With HSE, we obtain for the Hf$_\text{Al}$–Y$_\text{Al}$ pair in α-Al$_{2}$O$_{3}$ [R-3c] (charge 0, spin 1/2, about C3 symmetry, nucleus: O with 2 Al at 1.83 to 1.85 Å, 1 Hf at 2.14 Å and 1 Y at 2.28 Å, 2.14 Å from the atom with the most spin, mean of 3 alike) a Fermi contact hyperfine coupling a$_{iso}$ of ¹⁷O of -6.25 MHz, a ¹⁷O anisotropic HFCC A$_{aniso}$ (A∥ = A$_{iso}$ + 2A_aniso) of -3.97 MHz, an e²qQ/h for ¹⁷O of -3.33 MHz, a η of 0.56, a net spin within the atom's Voronoi cell of 0.047 electrons and a N$_{s}$↑ − N$_{s}$↓ in the atom's PAW sphere of 0.001 electrons.